[HSE06 on r²SCAN geometries] AlAs in F-43m, in tension along [110], other stresses relaxed (remark: on a coarse k-mesh that may miss the band edges): band gap at the r2SCAN maximum stress = 0.15 eV